First-principles data

Crystal	Space group	System	Theory	Result
tetragonal ordered Sn0.125Si0.875	P-4m2, no. 115	V_Si (q = 0) (site 3 of 4), supercell of 32 atoms	PBE	average outward displacement of the defect's nearest neighbors -0.132 Å; largest host-atom relaxation distance 0.165 Å
Cd3Zn3Se3Te2S	Cm	-	PBEsol	density 5.576 g/cc; average nearest-neighbor distance 2.484 Å; cell parameter a 7.263 Å; b-axis length 12.60 Å; lattice parameter c 7.292 Å; cell angle beta (conventional cell) 109.3 deg
CuGaTe2	R3m	P substituting for Te (next to 1 Cu and 3 Ga), 25% P	vdW-DF-cx	D(E) averaged from about 0.4 eV below to about 0.4 eV above EF 0.267 states/eV per atom
CaCl2	Fm-3m	(110) surface, 9.4 Å film	PBEsol	γ_surf 0.3 J/m2